Computed values

crystal & case & theory & remark & thermochemical threshold energy at 0 K [eV] \\
\hline
gas-phase dissociative electron attachment e⁻ + Ru(EtCp)Et(CO) → RuEt(CO)⁻ + EtCp & - & r2SCAN-D4//ωB97X-D3(BJ) & not checked against measurements; a ground state's spin is unsure & 3.02 \\
F⁺ fragment ion production via e⁻ + ReF$_{5}$ → ReF$_{4}$ + F⁺ + 2e⁻ in the gas phase & - & r2SCAN-D4//ωB97X-D3(BJ) & not checked against measurements & 21.78 \\
gas-phase dissociative ionization e⁻ + GeMe3(NH2) → GeMe3⁺ + NH2 + 2 e⁻ & - & r2SCAN-D4//ωB97X-D3(BJ) & not checked against measurements & 9.91 \\
electron-impact ion-pair formation from gas-phase CdI$_{2}$ giving CdI⁺ and I⁻ & - & ωB97M-V//ωB97X-D3(BJ) & not checked against measurements & 7.99 \\
dissociative (e,2e) ionization of gas-phase B(CF$_{3}$)Cl$_{2}$ to CF$_{3}$⁺ and neutral BCl$_{2}$ & - & B2GP-PLYP-D3(BJ)//ωB97X-D3(BJ) & not checked against measurements & 13.27 \\
the gas-phase dissociative electron attachment e⁻ + Si(NEtMe)(OMe)2 → Si(OMe)2 + NEtMe⁻ & - & PBE0-D3(BJ)//ωB97X-D3(BJ) & not checked against measurements & 1.45 \\
Br⁺ fragment ion production via e⁻ + AuBr$_{2}$ → AuBr + Br⁺ + 2e⁻ in the gas phase & - & PBE0-D3(BJ)//ωB97X-D3(BJ) & not checked against measurements & 14.09 \\
gas-phase dissociative electron attachment e⁻ + Zn(tBu) → Zn + tBu⁻ & - & CCSD(T)//ωB97X-D3(BJ) & not checked against measurements & 0.45 \\
electron-impact ion-pair formation from gas-phase SiH$_{2}$I$_{2}$ giving SiH$_{2}$I⁺ and I⁻ & - & r2SCAN-D4//ωB97X-D3(BJ) & not checked against measurements & 7.75 \\
the gas-phase dissociative electron attachment e⁻ + AsFBr2 → AsFBr + Br⁻ & - & PBE0-D3(BJ)//ωB97X-D3(BJ) & not checked against measurements & -0.54 \\
gas-phase electron-impact dissociative ionization e + NiF(OH) → Ni(OH)⁺ + F + 2e & - & PBE0-D3(BJ)//ωB97X-D3(BJ) & not checked against measurements & 13.37 \\
gas-phase electron-impact dissociative ionization e + In(O)H → InH⁺ + O + 2e & - & CCSD(T)//ωB97X-D3(BJ) & not checked against measurements & 11.45 \\
gas-phase dissociative ionization e⁻ + GeMe(NH2)3 → Ge(NH2)3 + CH3⁺ + 2 e⁻ & - & CCSD(T)//ωB97X-D3(BJ) & not checked against measurements & 13.21 \\
the gas-phase dissociative ionization e⁻ + BH(PH3) → BH + PH3⁺ + 2 e⁻ & - & CCSD(T)//ωB97X-D3(BJ) & not checked against measurements & 10.48 \\
gas-phase dissociative electron attachment e⁻ + SnH3(SiMe3) → SnH3⁻ + SiMe3 & - & r2SCAN-D4//ωB97X-D3(BJ) & not checked against measurements & 0.90 \\
electron-induced heterolytic cleavage C$_{2}$H$_{5}$Br → CH$_{2}$BrCH$_{2}$⁺ + H⁻ with isomerization of the cation in the gas phase & parent molecule: bromoethane & B2GP-PLYP-D3(BJ)//ωB97X-D3(BJ) & not checked against measurements & 11.24 \\
gas-phase dissociative ionization e⁻ + NMe2Pr → CH2NMe2 + C2H5⁺ + 2 e⁻ & parent molecule: N,N-dimethylpropylamine & B2GP-PLYP-D3(BJ)//ωB97X-D3(BJ) & this method's mean absolute error is over its lab check's limit & 11.33 \\
the gas-phase dissociative electron attachment e⁻ + WPhF5 → WF5 + Ph⁻ & - & PBE0-D3(BJ)//ωB97X-D3(BJ) & not checked against measurements & 1.55 \\
gas-phase electron-impact dissociative ionization e + CF$_{3}$CHO → CF$_{2}$CHO⁺ + F + 2e & parent molecule: trifluoroacetaldehyde & PBE0-D3(BJ)//ωB97X-D3(BJ) & - & 13.97 \\
the gas-phase dissociative ionization e⁻ + RuBr(CO)3 → RuBr(CO)2 + CO⁺ + 2 e⁻ & - & B2GP-PLYP-D3(BJ)//ωB97X-D3(BJ) & not checked against measurements & 15.33 \\
gas-phase dissociative ionization e⁻ + dmp → (CH3)2NCH2CH2⁺ (rearranged) + CH2 + 2 e⁻ & parent molecule: 3-dimethylaminopropyl radical & B2GP-PLYP-D3(BJ)//ωB97X-D3(BJ) & not checked against measurements & 8.77 \\
F⁺ fragment ion production via e⁻ + CH$_{2}$FCF$_{3}$ → CH$_{2}$FCF$_{2}$ + F⁺ + 2e⁻ in the gas phase & parent molecule: 1,1,1,2-tetrafluoroethane & CCSD(T)//ωB97X-D3(BJ) & - & 22.72 \\
capture of a free electron by vapor-phase C$_{3}$F$_{3}$ with dissociation to CF$_{2}$⁻ + C$_{2}$F & parent molecule: trifluoropropargyl radical & B2GP-PLYP-D3(BJ)//ωB97X-D3(BJ) & not checked against measurements & 3.86 \\
gas-phase electron-impact dissociative ionization e + MoSF$_{3}$ → MoSF$_{2}$⁺ + F + 2e & - & r2SCAN-D4//ωB97X-D3(BJ) & not checked against measurements & 13.66 \\
capture of a free electron by vapor-phase Sn(SH)$_{2}$ with dissociation to Sn(SH)⁻ + SH & - & r2SCAN-D4//ωB97X-D3(BJ) & not checked against measurements & 1.84 \\
gas-phase electron-impact dissociative ionization e + AlF$_{3}$(CO) → AlF$_{2}$(CO)⁺ + F + 2e & - & CCSD(T)//ωB97X-D3(BJ) & not checked against measurements & 14.28 \\
the gas-phase ion-pair formation e⁻ + RuCl2(CO)4 → RuCl(CO)4⁺ + Cl⁻ + e⁻ & - & r2SCAN-D4//ωB97X-D3(BJ) & not checked against measurements & 7.24 \\
the gas-phase dissociative electron attachment e⁻ + NiClBr → NiCl + Br⁻ & - & B2GP-PLYP-D3(BJ)//ωB97X-D3(BJ) & not checked against measurements; spin-contaminated; an electronic state is unsure & 0.50 \\
dissociative electron attachment to gas-phase SiFBr$_{2}$ yielding F⁻ and SiBr$_{2}$ & - & ωB97M-V//ωB97X-D3(BJ) & not checked against measurements & 1.17 \\
gas-phase dissociative ionization e⁻ + IrCp(NMe3) → IrCp + NMe3⁺ + 2 e⁻ & - & PBE0-D3(BJ)//ωB97X-D3(BJ) & not checked against measurements & 9.32 \\
the gas-phase dissociative ionization e⁻ + SbH2(iPr) → SbH(iPr) + H⁺ + 2 e⁻ & - & PBE0-D3(BJ)//ωB97X-D3(BJ) & not checked against measurements & 16.35 \\
the gas-phase dissociative electron attachment e⁻ + GaMeEt → GaMe + C2H5⁻ & - & PBE0-D3(BJ)//ωB97X-D3(BJ) & not checked against measurements & 1.62 \\